Computed values

CH$_2$C(C)CH$_2$(a) → CH$_2$C(C)CH(a) + H(a) on the Ru(10-11) facet; harmonic transition-state theory on r²SCAN+rVV10//rev-vdW-DF2 (remark: the same calculation in rev-vdW-DF2 missed its lab check on barriers); log10 k$_{fwd}$ (s⁻¹) at 200 °C 8.4; log10 k$_{fwd}$ (s⁻¹) at 300 °C 9.2; log10 k$_{fwd}$ (s⁻¹) at 400 °C 9.8; log10 of the reverse rate constant in s⁻¹ at 300 °C, per site at unit coverages 6.3
reaction Ir(MeCp)(cod)* → Ir(MeCp)* + cod* on Ir(211), cod: 1,5-cyclooctadiene; harmonic transition-state theory on optB88-vdW//rev-vdW-DF2 (remark: the same calculation in rev-vdW-DF2 missed its lab check on barriers; DFT didn't follow the whole path; an earlier saddle may be higher); log10 k$_{fwd}$ (s⁻¹) at 200 °C 5.2; log10 k$_{fwd}$ (s⁻¹) at 300 °C 6.7; log10 k$_{fwd}$ (s⁻¹) at 400 °C 7.7; log10 of the reverse rate constant in s⁻¹ at 300 °C, per site at unit coverages -7.4; log10 γ at 300 °C, γ = reaction probability per gas-surface collision 0.0
reaction Rh(PF3)* → Rh* + PF3* on Rh(111) precovered with 3.0 PF3 per nm², lateral cell area: 1.01 nm²; harmonic transition-state theory on r²SCAN+rVV10//rev-vdW-DF2 (remark: the same calculation in rev-vdW-DF2 missed its lab check on clean surfaces' barriers; the layer rearranges into a higher form than its reference, and a lower one may exist; no saddle, and the path may rise further; the slab's lower magnetic state isn't used); log10 k$_{fwd}$ (s⁻¹) at 200 °C 9.2; log10 k$_{fwd}$ (s⁻¹) at 300 °C 9.7; log10 k$_{fwd}$ (s⁻¹) at 400 °C 10.0; log10 of the reverse rate constant in s⁻¹ at 300 °C, per site at unit coverages 8.5
the reaction SiCl2CH2CHCH2* → CH2CHCH2* + SiCl2* on Ni/Si-terminated NiSi(111); harmonic transition-state theory on r²SCAN+rVV10//rev-vdW-DF2 (remark: the same calculation in rev-vdW-DF2 missed its lab check on barriers; the saddle has no imaginary mode on a rigid slab); log10 k$_{fwd}$ (s⁻¹) at 200 °C -1.5; log10 k$_{fwd}$ (s⁻¹) at 300 °C 1.0; log10 k$_{fwd}$ (s⁻¹) at 400 °C 2.8; log10 of the reverse rate constant in s⁻¹ at 300 °C, per site at unit coverages -3.7
decomposition of surface-bound HCl to Cl* and H* on Si-terminated C54 TiSi$_2$ (111); harmonic transition-state theory on rev-vdW-DF2 (remark: this method missed its lab check on barriers); log10 k$_{fwd}$ (s⁻¹) at 200 °C 11.1; log10 k$_{fwd}$ (s⁻¹) at 300 °C 11.2; log10 k$_{fwd}$ (s⁻¹) at 400 °C 11.2; log10 of the reverse rate constant in s⁻¹ at 300 °C, per site at unit coverages 3.4; log10 γ at 300 °C, γ = reaction probability per gas-surface collision -1.0
scission of Ti(C$_2$H$_5$)Cl$_3$* into Ti(C$_2$H$_4$)Cl$_3$* and H* on γ-TiAl(110) terminated by Al; harmonic transition-state theory on optB88-vdW//rev-vdW-DF2 (remark: the same calculation in rev-vdW-DF2 missed its lab check on barriers; further bonds break past the saddle); log10 k$_{fwd}$ (s⁻¹) at 200 °C 4.6; log10 k$_{fwd}$ (s⁻¹) at 300 °C 6.1; log10 k$_{fwd}$ (s⁻¹) at 400 °C 7.1; log10 of the reverse rate constant in s⁻¹ at 300 °C, per site at unit coverages 6.3
surface step Ti(NH)I$_2$* + H* → Ti(NH)I* + HI* on the N/Ti-terminated (100) face of TiN; harmonic transition-state theory on RPBE//rev-vdW-DF2 (remark: only an estimate, as no saddle converged); log10 k$_{fwd}$ (s⁻¹ per site, unit coverages) at 200 °C -8.2; log10 k$_{fwd}$ (s⁻¹ per site, unit coverages) at 300 °C -4.5; log10 k$_{fwd}$ (s⁻¹ per site, unit coverages) at 400 °C -1.9; log10 of the reverse rate constant in s⁻¹ at 300 °C, per site at unit coverages 11.9
SiSiSi(a) → Si$_2$(a) + Si(a) on the Mo(110) facet; harmonic transition-state theory on optB88-vdW//rev-vdW-DF2 (remark: the same calculation in rev-vdW-DF2 missed its lab check on barriers; no saddle, as the path falls straight to the products); log10 k$_{fwd}$ (s⁻¹) at 200 °C 7.6; log10 k$_{fwd}$ (s⁻¹) at 300 °C 8.5; log10 k$_{fwd}$ (s⁻¹) at 400 °C 9.1; log10 of the reverse rate constant in s⁻¹ at 300 °C, per site at unit coverages 6.6